Calculated properties

| crystal | space group | case | method | result |
|---|---|---|---|---|
| ordered Ba0.5Sr0.5HfO3 | No. 123 | +2.25% shear strain between [001] and [110] | r2SCAN | energy difference ΔE with respect to the unstrained lattice 2.105 meV/atom; σ_shear 2.120 GPa |
| CsKSnCl6 | No. 216 | -2.4% uniaxial strain along [001], other dimensions held | PBE | energy difference ΔE with respect to the unstrained lattice 0.887 meV/atom; σ_uniaxial (tensile > 0) -0.375 GPa |
| wurtzite GaN | P63mc | +1.2% biaxial strain in the (11-20) plane | PBE | energy difference ΔE with respect to the unstrained lattice 3.653 meV/atom; mean in-plane stress (negative in compression) 4.232 GPa |
| ordered NaTa0.5Nb0.5O3 | No. 146 | -0.75% biaxial strain in the (0001) plane | PBE | energy difference ΔE with respect to the unstrained lattice 1.325 meV/atom; mean in-plane stress (negative in compression) -2.137 GPa |
| ordered Hg0.5Zn0.5Te | No. 160 | +3.6% biaxial strain in the (11-20) plane | PBE+D4 | energy difference ΔE with respect to the unstrained lattice 18.96 meV/atom; mean in-plane stress (negative in compression) 2.565 GPa |
| NaAg4Sb2 | No. 166 | +3% uniaxial strain along [1-100] | PET-OMat-S (machine-learned potential) | energy difference ΔE with respect to the unstrained lattice 1.414 meV/atom; σ_uniaxial (tensile > 0) 0.455 GPa |
| VNbO4 | No. 65 | -2% uniaxial strain along [100] | CHGNet 0.3.0 (machine-learned potential) | energy difference ΔE with respect to the unstrained lattice 4.154 meV/atom; σ_uniaxial (tensile > 0) -5.860 GPa |
| cubic barium zirconium oxide | No. 221 | -1.6% uniaxial strain along [110] | PBEsol | energy difference ΔE with respect to the unstrained lattice 2.937 meV/atom; σ_uniaxial (tensile > 0) -3.848 GPa |
| ordered Zr0.25Ti0.75GeSi | No. 5 | +0.5% uniaxial strain along [001] | PET-MAD-S 1.6 (machine-learned potential) | energy difference ΔE with respect to the unstrained lattice 0.284 meV/atom; σ_uniaxial (tensile > 0) 1.204 GPa |
| ordered AlP0.5As0.5 | No. 160 | +2% biaxial strain in the (0001) plane | PET-MAD-S 1.6 (machine-learned potential) | energy difference ΔE with respect to the unstrained lattice 8.651 meV/atom; mean in-plane stress (negative in compression) 3.114 GPa |
| ordered W0.5Mo0.5O3 | No. 38 | +1.5% biaxial strain in the (001) plane | rev-vdW-DF2 | energy difference ΔE with respect to the unstrained lattice 7.413 meV/atom; mean in-plane stress (negative in compression) 6.406 GPa |
| ordered In0.5Ga0.5P0.5As0.5 | No. 160 | +3.6% biaxial strain in the (0001) plane, other dimensions held | PBEsol | energy difference ΔE with respect to the unstrained lattice 26.99 meV/atom; mean in-plane stress (negative in compression) 4.763 GPa |
| brookite (titanium(IV) oxide) | - | +1.6% biaxial strain in the (010) plane | MACE-MPA-0+D3(BJ) (machine-learned potential) | energy difference ΔE with respect to the unstrained lattice 4.437 meV/atom; mean in-plane stress (negative in compression) 4.063 GPa |
| La2TiO5 | No. 62 | +2.4% uniaxial strain along [100], other dimensions held | PET-OMat-S+D3(BJ) (machine-learned potential) | energy difference ΔE with respect to the unstrained lattice 4.672 meV/atom; σ_uniaxial (tensile > 0) 3.969 GPa |
| ordered Mg0.8Zn0.2O | No. 87 | +2% biaxial strain in the (001) plane | PBEsol | energy difference ΔE with respect to the unstrained lattice 6.529 meV/atom; mean in-plane stress (negative in compression) 5.556 GPa |
| Sr2ZrSnO6 | No. 87 | +1.6% uniaxial strain along [001], other dimensions held | PBEsol | energy difference ΔE with respect to the unstrained lattice 3.208 meV/atom; σ_uniaxial (tensile > 0) 4.895 GPa |